hydroxylated wurtzite ZnO(10-10), with 3.0 terminal OH, 3.0 bridging OH and 3.0 H2O per nm², Zn atom (in C2H5Zn; bonded to C, and to 2 O of the surface) of the adsorbed product of the step O-H* + ZnEt2 → O-ZnEt* + C2H6, coverage 0.75 per nm²
functional: PBEsol ΔSCF on r2SCAN+rVV10 geometries
remark: its lab check passed, but had no case like this; the product may have lower forms
XPS chemical shift of Zn 2p3/2 from the substrate component: 0.99 eV